Computed values

Formula	Symmetry	Functional	Result
Hf2ZrCo3	No. 65	r2SCAN + spin-orbit coupling	Zr orbital moment for magnetization along the c axis -0.022 Bohr magnetons; μ_orb of Hf (spins ∥ b) -0.015 Bohr magnetons; μ_orb of Zr (spins ∥ b) -0.012 Bohr magnetons
ScZrMnCo3	No. 160	r2SCAN + spin-orbit coupling	m_orb(Mn) for M ∥ a 0.017 Bohr magnetons
ThCr2Si2-type LaCo2P2	I4/mmm	r2SCAN + spin-orbit coupling	Co orbital moment for magnetization along the c axis 0.014 Bohr magnetons; m_orb(Co) for M ∥ a 0.016 Bohr magnetons
LaCo5P3	Cmcm	r2SCAN + spin-orbit coupling	m_orb(La) for M ∥ a -0.007 Bohr magnetons; μ_orb of La (spins ∥ b) -0.007 Bohr magnetons
CrRu4Al3	No. 123	r2SCAN + spin-orbit coupling	Cr orbital moment for magnetization along the c axis 0.020 Bohr magnetons; m_orb(Cr) for M ∥ a 0.002 Bohr magnetons
MnPd4In	No. 12	r2SCAN + spin-orbit coupling	orbital contribution to the Mn magnetic moment with spins oriented along [1 0 0.38] 0.015 Bohr magnetons; μ_orb of Mn (spins ∥ b) 0.015 Bohr magnetons
MnAu4Bi	No. 123	r2SCAN + spin-orbit coupling	Mn orbital moment for magnetization along the c axis 0.011 Bohr magnetons; m_orb(Mn) for M ∥ a -0.020 Bohr magnetons
CoRh6Zn	No. 12	r2SCAN + spin-orbit coupling	orbital contribution to the Co magnetic moment with spins oriented along [1 0 0.80] 0.086 Bohr magnetons
Ca2LaCo4Ga2	No. 12	r2SCAN + spin-orbit coupling	orbital contribution to the La magnetic moment with spins oriented along [1 0 −0.96] 0.000 Bohr magnetons; orbital contribution to the Ga magnetic moment with spins oriented along [1 0 −0.96] -0.003 Bohr magnetons; μ_orb of La (spins ∥ b) -0.022 Bohr magnetons; μ_orb of Ga (spins ∥ b) 0.006 Bohr magnetons
WCr3Ni12	P4/mmm	r2SCAN + spin-orbit coupling	W orbital moment for magnetization along the c axis -0.059 Bohr magnetons; m_orb(W) for M ∥ a -0.043 Bohr magnetons
strontium chromite	No. 127	r2SCAN + spin-orbit coupling	Cr orbital moment for magnetization along the c axis -0.033 Bohr magnetons; μ_orb of Cr (spins ∥ b) -0.023 Bohr magnetons
Mn4FeCo3	Immm	r2SCAN + spin-orbit coupling	m_orb(Fe) for M ∥ a 0.049 Bohr magnetons; μ_orb of Fe (spins ∥ b) 0.048 Bohr magnetons
C6H20CuMnO16	P-1	r2SCAN + spin-orbit coupling	orbital contribution to the Cu magnetic moment with spins oriented along [1 −0.54 0.07] 0.027 Bohr magnetons; orbital contribution to the Cu magnetic moment with spins oriented along [0.85 1 0.94] 0.026 Bohr magnetons
CuCrVS4	No. 74	r2SCAN + spin-orbit coupling	μ_orb of Cr (spins ∥ b) -0.018 Bohr magnetons; Cr orbital moment for magnetization along the c axis -0.017 Bohr magnetons
ScVPd6	No. 123	r2SCAN + spin-orbit coupling	V orbital moment for magnetization along the c axis -0.002 Bohr magnetons; m_orb(V) for M ∥ a 0.005 Bohr magnetons
CsGdO2	No. 166	r2SCAN + spin-orbit coupling	m_orb(Gd) for M ∥ a 0.016 Bohr magnetons; orbital contribution to the Gd magnetic moment with spins oriented along [0.17 0.33 1] 0.018 Bohr magnetons
MnFe4Pd15	No. 123	r2SCAN + spin-orbit coupling	Mn orbital moment for magnetization along the c axis 0.013 Bohr magnetons; m_orb(Mn) for M ∥ a 0.013 Bohr magnetons
AgFeP2O7	No. 14	r2SCAN + spin-orbit coupling	orbital contribution to the Fe magnetic moment with spins oriented along [1 0 0.37] 0.015 Bohr magnetons; orbital contribution to the Fe magnetic moment with spins oriented along [−0.18 0 1] 0.014 Bohr magnetons
LaGdO2Te	No. 107	r2SCAN + spin-orbit coupling	Gd orbital moment for magnetization along the c axis 0.019 Bohr magnetons; orbital moment μL of Gd with magnetisation parallel to [110] 0.016 Bohr magnetons
MnAu2	No. 139	r2SCAN + spin-orbit coupling	m_orb(Mn) for M ∥ a -0.012 Bohr magnetons
MnGe2Cl6	No. 12	r2SCAN + spin-orbit coupling	orbital contribution to the Mn magnetic moment with spins oriented along [1 −0.09 0.27] 0.006 Bohr magnetons; orbital contribution to the Mn magnetic moment with spins oriented along [−0.13 0.01 1] 0.004 Bohr magnetons
Zr6MnS2	No. 189	r2SCAN + spin-orbit coupling	orbital moment μL of Mn with magnetisation parallel to [120] 0.002 Bohr magnetons; Mn orbital moment for magnetization along the c axis 0.002 Bohr magnetons
MgZrCr	No. 129	r2SCAN + spin-orbit coupling	Zr orbital moment for magnetization along the c axis -0.019 Bohr magnetons; Cr orbital moment for magnetization along the c axis -0.019 Bohr magnetons; m_orb(Zr) for M ∥ a -0.013 Bohr magnetons; m_orb(Cr) for M ∥ a -0.018 Bohr magnetons
Ta2Mn3Al	No. 194	r2SCAN + spin-orbit coupling	Ta orbital moment for magnetization along the c axis -0.009 Bohr magnetons; Mn orbital moment for magnetization along the c axis -0.009 Bohr magnetons; orbital moment μL of Mn with magnetisation parallel to [1 −1 0] 0.011 Bohr magnetons